## CaIn5Zn (space group P4/mmm), Ga_In (12-fold site), site fraction 1/20
r2SCAN+rVV10+SOC results
remark: doubtful: it includes the strain energy of another functional's geometry
substitutional energy: 0.27 eV

## P5Tl (space group Pmc21), Si_P (site 4 of 8), site fraction 1/20
TPSS results
remark: doubtful: it includes the strain energy of another functional's geometry
substitutional energy: 1.11 eV